Calculated properties

At the HSE06 level, a two-dimensional crystal of VFeCl6 shows a largest local magnetic moment (spin contribution) of 4.066 μ_B.
According to SCAN, InScO3 in R3c has an electron effective mass of 0.39 mₑ.
According to PET-MAD-S 1.6 (machine-learned potential), ordered Ta0.25Nb0.75N in Cmmm has a ΔH_f of -1.10 eV per atom.
At the PBE level, Li2PtF6 in P42/mnm (+3% biaxial strain in the (001) plane, other dimensions held) shows a calculated lowest direct bandgap of 2.226 eV.